Computed values

compound; case; theory; remark; result
amorphous SiO₂ with 4.1×10¹⁴ OH/cm²; reaction O-H* + HfCp2Cl2 → O-Hf(C5H5)Cl2* + CpH (HfCp2Cl2 = dichlorobis(cyclopentadienyl)hafnium), slab cell with a surface area of 1.45 nm²; ωB97M-V//r2SCAN+rVV10; "r2SCAN+rVV10 missed its lab check on barriers; a higher saddle may lie on the way; one patch of a glass that a learned potential made; the adsorbed and transition states count from slightly different forms of the surface; the slab has a lower form"; activation barrier from the adsorbed state 1.58 eV
H-covered Si(111); "reaction BCl3(g) + H* → BCl2* + HCl(g) (exchange with a surface group; the two bonds swap partners) at a surface Si atom, 1.15 nm² cell"; RPBE//r2SCAN+rVV10; not checked against measurements; "activation energy from the adsorbed state 2.07 eV; transition-state energy relative to the separated reactants 2.16 eV; reverse barrier from the adsorbed products 1.17 eV; maximum rise in energy from any state to a later one on the full reaction and desorption profile 2.16 eV"
otherwise hydrogen-terminated Si(001) 2x1 surface with non-rebonded SB-type steps; reaction CH3* + H* → CH4(g) (recombinative desorption) at two neighbouring atoms of a step's edge (Ge-CH3 and Ge-H), lateral cell area of 4.73 nm²; r2SCAN+rVV10; "this method missed its lab check on barriers; a spin crossing wasn't calculated; a state with two lone dangling bonds may have a lower, spin-polarized form"; energy barrier 2.48 eV
β-Si3N4(0001) with 6.0 NH2 and 6.0 NH per nm²; reaction N-H* + AlMe3 → N-AlMe2* + CH4 (first ligand exchange), 1.50 nm² cell; ωB97M-V//r2SCAN+rVV10; r2SCAN+rVV10 missed its lab check on barriers; "activation energy from the adsorbed state 1.35 eV; transition-state energy relative to the separated reactants -0.11 eV; reverse barrier from the adsorbed products 1.40 eV"